r²SCAN+rVV10 run on CrAsF in C2/m finished: energy above hull = 268 meV/atom, cohesive energy = 3.88 eV/atom, states at Fermi level = 0.32 per eV per atom, unenhanced Sommerfeld coefficient = 2.25 mJ/(mol K²), density = 5.26 g/cm³
r²SCAN with HSE06 band edges run on ordered Ba0.25Sr0.75F2 in Pm-3m, fluorine self-interstitial finished: transition level above valence band (+1/0) = 0.39 eV
r²SCAN+rVV10 run on La2O3(0001)/Sr(111) interface (remark: this method failed a lab check: a work of adhesion's change between two substrates) finished: contact angle = 53 degrees
r²SCAN with HSE06 band edges run on ordered MgSn0.5Ge0.5N2 in Pmn21, nitrogen-site oxygen, 2a site at x = 0, y = 0.67, z = 0.64, in equilibrium with the competing phases the host would decompose into finished: formation energy with Fermi level at valence band top (charge +1) = -0.46 eV
r²SCAN+rVV10 with HSE06 band edges run on PtTeS/Bi2Te2Se heterobilayer finished: electron barrier from the lower sheet into the upper = 0.095 eV
r²SCAN with spin–orbit coupling run on ordered MoTe0.5SeS0.5 in P3m1, negative charge carriers (e⁻) (remark: The undoped crystal's own electrons and holes change the coefficient by 10 μV/K or more up to 10²⁰ per cm³ at 300 K, up to 10²⁰ at 600 K and up to 10²⁰ at 900 K, and the second set's often at heavier doping and lower temperature too. Those values, of which some even have their sign reversed, hang on the overlap, and on giving electrons and holes the same relaxation time. r2SCAN can close a real gap. HSE06 gives these bands no gap) finished: highest power factor over relaxation time (300 K) = 1.2 ×10¹⁰ W/(m K² s), highest power factor over relaxation time (600 K) = 2.3 ×10¹⁰ W/(m K² s), highest power factor over relaxation time (900 K) = 3.1 ×10¹⁰ W/(m K² s)
HSE06 with spin–orbit coupling run on TeS in P1 finished: undoped Seebeck coefficient with scattering by density of states (900 K) = 24 μV/K
r²SCAN+rVV10 with HSE06 band edges run on trigonal GeO2(10-10)/YScO3(110) interface finished: valence offset (film less substrate) = -0.85 eV, conduction offset (film less substrate) = -1.71 eV
r²SCAN+rVV10 run on NbIr2Te6 in C2/m, 193Ir Mössbauer spectrum finished: quadrupole splitting (Ir) = 1.45 mm/s, field gradient Vzz (Ir) = 9.07 ×10²¹ V/m², field gradient's asymmetry (Ir) = 0.50
r²SCAN+U+rVV10 run on TlMnPuBr6 in P-31c finished: magnetic moment = 0.00 μB per atom
r2SCAN meta-GGA run on Ca2TaWN5 in Cmc21 finished: gap slope with pressure = -214 meV/GPa, theoretical gap slope with log volume = 11.2 eV, theoretical least direct gap slope with log volume = 11.8 eV, hydrostatic bulk modulus = 52.2 GPa
G₀W₀@HSE06 run on Pb2V2O5(SeO3)2 in P-1, on the r2SCAN structure finished: theoretical band gap = 4.32 eV; vs observed: Pb2V2O5(SeO3)2 (triclinic): band gap 2.39 eV